Within harmonic transition-state theory on r2SCAN+rVV10//rev-vdW-DF2, WOF4(ads) → WOF3(ads) + F(ads) on WSi2(112) (tetragonal, Si termination, Cl precoverage 6.4 nm⁻²) (1.24 nm² surface supercell) (remark: the same calculation in rev-vdW-DF2 missed its lab check on clean surfaces' barriers; the surface itself rearranges; the layer has a lower arrangement that the search missed; may include a further rebuilding of the surface; may be too fast, as any rise to the separated fragments isn't counted) is found to have a log10 of the forward rate constant in s⁻¹ (200 °C) of 3.8, a log10 of the forward rate constant in s⁻¹ (300 °C) of 5.3 and a log10 of the forward rate constant in s⁻¹ (400 °C) of 6.3.

the reaction Ni(iPr-amd)2* → Ni(iPr-amd)* + iPr-amd* on Ni/Si-terminated NiSi(111) precovered with 0.6 iPr-amd per nm² (1.54 nm² cell, iPr-amd: N,N'-diisopropylacetamidinate) was studied in harmonic transition-state theory on optB88-vdW//rev-vdW-DF2 (remark: the same calculation in rev-vdW-DF2 missed its lab check on clean surfaces' barriers; the surface itself rearranges; the layer rearranges into a higher form than its reference, and a lower one may exist; DFT didn't follow the whole path; may be too fast, as any rise to the separated fragments isn't counted), where its log10 of the forward rate constant in s⁻¹ (200 °C) equals 1.5, its log10 of the forward rate constant in s⁻¹ (300 °C) equals 3.6, its log10 of the forward rate constant in s⁻¹ (400 °C) equals 5.1 and its log10 of the reaction probability per collision from the gas (300 °C, if the layer doesn't block it) equals 0.0.

the step (CH3)3CNH2* → CH3C(CH2)(CH3)NH2* + H* on DMPD-precovered Ru(0001) (1.3 DMPD/nm²) (1.59 nm² cell, dmpd: 2,4-dimethylpentadienyl) was studied in harmonic transition-state theory on rev-vdW-DF2 (remark: this method missed its lab check on clean surfaces' barriers; may be too fast, as any rise to the separated fragments isn't counted), where its log10 of the forward rate constant in s⁻¹ (200 °C) equals 6.7, its log10 of the forward rate constant in s⁻¹ (300 °C) equals 7.7 and its log10 of the forward rate constant in s⁻¹ (400 °C) equals 8.4.

Within harmonic transition-state theory on r2SCAN+rVV10//rev-vdW-DF2, the reaction Ni(CH3N(CH3)CH2CHN(CH3)CH3)* → Ni* + CH3N(CH3)CH2CHN(CH3)CH3* on Ni(111) (remark: the same calculation in rev-vdW-DF2 missed its lab check on barriers) is found to have a log10 of the forward rate constant in s⁻¹ (200 °C) of 3.5, a log10 of the forward rate constant in s⁻¹ (300 °C) of 4.8, a log10 of the forward rate constant in s⁻¹ (400 °C) of 5.8 and a log10 of the backward rate constant in s⁻¹ (300 °C, per site at unit coverages) of 7.1.

Within harmonic transition-state theory on optB88-vdW//rev-vdW-DF2, Hf(NH3)F4(ads) → HfF4(ads) + NH3(ads) on mixed-terminated (Hf/N) HfN(100) (remark: the same calculation in rev-vdW-DF2 missed its lab check on barriers) is found to have a log10 of the forward rate constant in s⁻¹ (200 °C) of 2.3, a log10 of the forward rate constant in s⁻¹ (300 °C) of 4.2, a log10 of the forward rate constant in s⁻¹ (400 °C) of 5.5 and a log10 of the backward rate constant in s⁻¹ (300 °C, per site at unit coverages) of 5.2.

Within harmonic transition-state theory on optB88-vdW//rev-vdW-DF2, the reaction Al(N(CH3)2)2F* → Al(N(CH3)2)2* + F* on Al-terminated Ni2Al3(10-11) (remark: the same calculation in rev-vdW-DF2 missed its lab check on barriers) is found to have a log10 of the forward rate constant in s⁻¹ (200 °C) of -0.3, a log10 of the forward rate constant in s⁻¹ (300 °C) of 2.0, a log10 of the forward rate constant in s⁻¹ (400 °C) of 3.6, a log10 of the backward rate constant in s⁻¹ (300 °C, per site at unit coverages) of 6.6 and a log10 of the reaction probability per collision from the gas (300 °C) of 0.0.

the reaction Zr(MeCp)(CH3)* → Zr(CH3)* + (MeCp)* on Al-terminated D023-ZrAl3(110) was studied in harmonic transition-state theory on rev-vdW-DF2 (remark: this method missed its lab check on barriers), where its log10 of the forward rate constant in s⁻¹ (200 °C) equals -10.2, its log10 of the forward rate constant in s⁻¹ (300 °C) equals -5.8, its log10 of the forward rate constant in s⁻¹ (400 °C) equals -2.7 and its log10 of the backward rate constant in s⁻¹ (300 °C, per site at unit coverages) equals 4.0.

the reaction SiH2I2* → SiHI2* + H* on Ru/Si-terminated CsCl-type RuSi(110) precovered with 7.2 Cl per nm² (0.97 nm² surface supercell) was studied in harmonic transition-state theory on optB88-vdW//rev-vdW-DF2 (remark: the same calculation in rev-vdW-DF2 missed its lab check on clean surfaces' barriers; the layer rearranges into a higher form than its reference, and a lower one may exist; an adsorbed state may be short-lived; the surface itself rearranges), where its log10 of the forward rate constant in s⁻¹ (200 °C) equals 1.8, its log10 of the forward rate constant in s⁻¹ (300 °C) equals 3.7 and its log10 of the forward rate constant in s⁻¹ (400 °C) equals 5.1.

dmap release from adsorbed Al(dmap)(CH3), Al(dmap)(CH3)* → Al(CH3)* + dmap*, on Al-terminated NiAl(100) (dmap: 1-dimethylamino-2-propoxide) was studied in harmonic transition-state theory on r2SCAN+rVV10//rev-vdW-DF2 (remark: the same calculation in rev-vdW-DF2 missed its lab check on barriers; the barrier may be far too high, as the path may not begin at the reactant's lowest pose; DFT didn't follow the whole path), where its log10 of the forward rate constant in s⁻¹ (200 °C) equals 6.3, its log10 of the forward rate constant in s⁻¹ (300 °C) equals 7.5, its log10 of the forward rate constant in s⁻¹ (400 °C) equals 8.3 and its log10 of the backward rate constant in s⁻¹ (300 °C, per site at unit coverages) equals 1.8.

Within harmonic transition-state theory on rev-vdW-DF2, CH3C(CH2)NC(CH2)NC(CH3)CH3(ads) → CH3C(CH2)NC(CH2)NC(CH2)CH3(ads) + H(ads) on Al/Cu-terminated η2-CuAl(001) in the b < c < a axis setting (remark: this method missed its lab check on barriers) is found to have a log10 of the forward rate constant in s⁻¹ (200 °C) of 3.9, a log10 of the forward rate constant in s⁻¹ (300 °C) of 5.6, a log10 of the forward rate constant in s⁻¹ (400 °C) of 6.8 and a log10 of the backward rate constant in s⁻¹ (300 °C, per site at unit coverages) of 5.0.

the reaction Ir(MeCp)(chd)* → Ir(chd)* + (MeCp)* on Ir(211) (chd: 1,3-cyclohexadiene) was studied in harmonic transition-state theory on RPBE//rev-vdW-DF2 (remark: an adsorbate's ring lies on the surface, and has nearly left its metal), where its log10 of the forward rate constant in s⁻¹ (200 °C) equals 5.1, its log10 of the forward rate constant in s⁻¹ (300 °C) equals 6.5 and its log10 of the forward rate constant in s⁻¹ (400 °C) equals 7.4.

the reaction Si3H8* → SiH3SiHSiH3* + H* on Co/Si-terminated CoSi(100) precovered with 1.9 (Cp) per nm² (1.56 nm² surface supercell) was studied in harmonic transition-state theory on r2SCAN+rVV10//rev-vdW-DF2 (remark: the same calculation in rev-vdW-DF2 missed its lab check on clean surfaces' barriers; an adsorbate has partly split; an adsorbed state may be short-lived; it may split as it lands; the slab's lower magnetic state isn't used), where its log10 of the forward rate constant in s⁻¹ (200 °C) equals 9.8, its log10 of the forward rate constant in s⁻¹ (300 °C) equals 10.4 and its log10 of the forward rate constant in s⁻¹ (400 °C) equals 10.9.

the dissociation of MoN(PF3)2* into MoN(PF3)* and PF3* on Mo/N-terminated β-Mo2N(001) was studied in harmonic transition-state theory on RPBE//rev-vdW-DF2 (remark: the barrier may be too low, as DFT didn't follow the whole path; an earlier saddle may be higher), where its log10 of the forward rate constant in s⁻¹ (200 °C) equals 3.8, its log10 of the forward rate constant in s⁻¹ (300 °C) equals 5.4 and its log10 of the forward rate constant in s⁻¹ (400 °C) equals 6.5.

AlH(CH3)2* dissociation to Al(CH3)2* + H* over Al-precovered, Al-terminated Al3Ta(110) (17.2 adatoms/nm²) (1.4 nm² surface supercell) was studied in harmonic transition-state theory on optB88-vdW//rev-vdW-DF2 (remark: the same calculation in rev-vdW-DF2 missed its lab check on clean surfaces' barriers), where its log10 of the forward rate constant in s⁻¹ (200 °C) equals 7.9, its log10 of the forward rate constant in s⁻¹ (300 °C) equals 8.7, its log10 of the forward rate constant in s⁻¹ (400 °C) equals 9.2, its log10 of the backward rate constant in s⁻¹ (300 °C, per site at unit coverages) equals 10.3 and its log10 of the reaction probability per collision from the gas (300 °C) equals 0.0.

H transfer from H2O* to hfac* to form Hhfac* and OH* on the Rh(100) surface (Hhfac: hexafluoroacetylacetone (enol), hfac: hexafluoroacetylacetonate) was studied in harmonic transition-state theory on rev-vdW-DF2 (remark: this method missed its lab check on barriers; a lower minimum lies just before the saddle), where its log10 of the forward rate constant in s⁻¹ (200 °C, per site at unit coverages) equals 10.8, its log10 of the forward rate constant in s⁻¹ (300 °C, per site at unit coverages) equals 10.7 and its log10 of the forward rate constant in s⁻¹ (400 °C, per site at unit coverages) equals 10.7.

Within harmonic transition-state theory on r2SCAN+rVV10//rev-vdW-DF2, the reaction CH3CH(CH3)OH* → CH3CH(CH3)O* + H* on Mo(110) precovered with 5.3 I per nm² (1.12 nm² cell) (remark: the same calculation in rev-vdW-DF2 missed its lab check on clean surfaces' barriers; may be too fast, as any rise to the separated fragments isn't counted) is found to have a log10 of the forward rate constant in s⁻¹ (200 °C) of 9.0, a log10 of the forward rate constant in s⁻¹ (300 °C) of 9.7 and a log10 of the forward rate constant in s⁻¹ (400 °C) of 10.1.

SiCl2OCH(CH3)2(ads) → CH3CH(CH3)O(ads) + SiCl2(ads) on mixed-terminated (Si/Ti) Ti5Si3(0001) was studied in harmonic transition-state theory on r2SCAN+rVV10//rev-vdW-DF2 (remark: the same calculation in rev-vdW-DF2 missed its lab check on barriers; run without spin, with rev-vdW-DF2's change with spin added; the program warned about an electronic state; the barrier may be too low, as DFT didn't follow the whole path), where its log10 of the forward rate constant in s⁻¹ (200 °C) equals 1.3, its log10 of the forward rate constant in s⁻¹ (300 °C) equals 3.4, its log10 of the forward rate constant in s⁻¹ (400 °C) equals 4.9 and its log10 of the backward rate constant in s⁻¹ (300 °C, per site at unit coverages) equals -6.8.

Within harmonic transition-state theory on r2SCAN+rVV10//rev-vdW-DF2, the reaction Sc(N(CH3)2)* + H* → Sc* + HN(CH3)2* on Sc/Si-terminated ScSi(010) (axes c < a < b) (remark: the same calculation in rev-vdW-DF2 missed its lab check on barriers; the saddle is only one stage's, and another may be higher; DFT didn't follow the whole path) is found to have a log10 of the forward rate constant in s⁻¹ (200 °C, per site at unit coverages) of -8.5, a log10 of the forward rate constant in s⁻¹ (300 °C, per site at unit coverages) of -4.8, a log10 of the forward rate constant in s⁻¹ (400 °C, per site at unit coverages) of -2.1 and a log10 of the backward rate constant in s⁻¹ (300 °C, per site at unit coverages) of 8.7.

Within harmonic transition-state theory on rev-vdW-DF2, the reaction SiBrCl3* → SiCl3* + Br* on Si-terminated ZrSi2(021) (axes c < a < b) (remark: this method missed its lab check on barriers; DFT didn't follow the whole path) is found to have a log10 of the forward rate constant in s⁻¹ (200 °C) of 10.1, a log10 of the forward rate constant in s⁻¹ (300 °C) of 10.5, a log10 of the forward rate constant in s⁻¹ (400 °C) of 10.8, a log10 of the backward rate constant in s⁻¹ (300 °C, per site at unit coverages) of -5.5 and a log10 of the reaction probability per collision from the gas (300 °C) of -2.9.

Within harmonic transition-state theory on RPBE//rev-vdW-DF2, the reaction Mo(Cp)* + H* → Mo* + CpH* on Si-terminated Mo5Si3(110) is found to have a log10 of the forward rate constant in s⁻¹ (200 °C, per site at unit coverages) of -27.2, a log10 of the forward rate constant in s⁻¹ (300 °C, per site at unit coverages) of -20.2, a log10 of the forward rate constant in s⁻¹ (400 °C, per site at unit coverages) of -15.3 and a log10 of the backward rate constant in s⁻¹ (300 °C, per site at unit coverages) of 2.6.

Within harmonic transition-state theory on rev-vdW-DF2, the reaction Si3H8* → SiH3SiHSiH3* + H* on Si-terminated PtSi(011) (axes b < a < c) precovered with 4.4 PF3 per nm² (1.58 nm² cell) (remark: this method missed its lab check on clean surfaces' barriers; the layer has a lower arrangement that the search missed; the search may have missed a lower arrangement of the layer; may be too fast, as any rise to the separated fragments isn't counted) is found to have a log10 of the forward rate constant in s⁻¹ (200 °C) of 8.6, a log10 of the forward rate constant in s⁻¹ (300 °C) of 9.0, a log10 of the forward rate constant in s⁻¹ (400 °C) of 9.3 and a log10 of the reaction probability per collision from the gas (300 °C, if the layer doesn't block it) of -3.4.

Within harmonic transition-state theory on rev-vdW-DF2, the elementary step CH3N(CH2)CH3* → CH3N(CH2)CH2* + H* on the Al/Cu-terminated θ-CuAl2(101) surface (remark: this method missed its lab check on barriers) is found to have a log10 of the forward rate constant in s⁻¹ (200 °C) of 3.7, a log10 of the forward rate constant in s⁻¹ (300 °C) of 5.5, a log10 of the forward rate constant in s⁻¹ (400 °C) of 6.8 and a log10 of the backward rate constant in s⁻¹ (300 °C, per site at unit coverages) of 8.6.

the reaction Al(CH3CH(CH2)CH3)3* + RuCl2(CO)3* → Al(CH3CH(CH2)CH3)3Cl* + RuCl(CO)3* on Al/Ru-terminated RuAl(110) was studied in harmonic transition-state theory on optB88-vdW//rev-vdW-DF2 (remark: the same calculation in rev-vdW-DF2 missed its lab check on barriers; close to its periodic image, so may depend on the cell's size; a much lower path may exist; only an estimate, as no saddle converged), where its log10 of the forward rate constant in s⁻¹ (200 °C, per site at unit coverages) equals -18.3, its log10 of the forward rate constant in s⁻¹ (300 °C, per site at unit coverages) equals -12.7, its log10 of the forward rate constant in s⁻¹ (400 °C, per site at unit coverages) equals -8.8 and its log10 of the backward rate constant in s⁻¹ (300 °C, per site at unit coverages) equals -12.0.

the elementary step SiH2N(CH3)2* → N(CH3)2* + SiH2* over Mo/Si-terminated MoSi2(110) (tetragonal phase) was studied in harmonic transition-state theory on RPBE//rev-vdW-DF2, where its log10 of the forward rate constant in s⁻¹ (200 °C) equals 6.8, its log10 of the forward rate constant in s⁻¹ (300 °C) equals 7.8, its log10 of the forward rate constant in s⁻¹ (400 °C) equals 8.5 and its log10 of the backward rate constant in s⁻¹ (300 °C, per site at unit coverages) equals 5.5.